Calculated properties

compound & symmetry & system & method & remark & result \\
\hline
Al7GaN8 & Cm, #8 & Pb(Ga) center, an ordered alloy & DFT (r2SCAN) & - & nearest-neighbour Pb–N distance, charge state -1 2.26 Å; off-centre displacement of the Pb atom at charge -1 0.12 Å \\
(100)-oriented MgO with a clean surface & - & ligand transfer O* + MoF6 → O-MoF5* + F*, which hands F to a top Mg atom (originally bonded to 5 O), 1.41 nm² cell & rev-vdW-DF2//r2SCAN+rVV10 & not checked against measurements & adsorption energy of the reactant in the initial state, negative when bound -1.87 eV \\